DFT results

At the r²SCAN+rVV10 level, the reaction MoF6 → MoF5* + F* (opening one of the surface's Si-N bonds) on amorphous Si2N2O with 1.7 NH2, 3.4 OH and 3.4 NH per nm² (1.18 nm² cell) (remark: its edge-sharing tetrahedra may be unusually reactive; one patch of a glass that a learned potential made; the slab has a lower form) shows a length of the new Mo-N bond in the product of 1.91 Å and a length of the new F-Si bond in the product of 1.59 Å.